Calculated properties

[ωB97M-V//ωB97X-D3(BJ)] gaseous In(NH3)⁻, triplet, in loosely held pieces, anion of: ammineindium (remark: the singlet is spin-contaminated, so the true gap is probably about twice this): E(singlet) − E(triplet) = 0.13 eV
[PBE0-D3(BJ)//ωB97X-D3(BJ)] gaseous WF3⁻, triplet, anion of: tungsten trifluoride (remark: the singlet is spin-contaminated, so the true gap is probably about twice this): E(singlet) − E(triplet) = 0.41 eV
[r²SCAN-D4//ωB97X-D3(BJ)] gaseous RuHF2⁻, triplet, anion of: difluorohydridoruthenium (remark: the singlet is spin-contaminated, so the true gap is probably about twice this): E(singlet) − E(triplet) = 0.40 eV
[B2GP-PLYP-D3(BJ)//ωB97X-D3(BJ)] gaseous TiI2, name: titanium diiodide (remark: the singlet is spin-contaminated, so the true gap is probably about twice this): E(singlet) − E(triplet) = 0.45 eV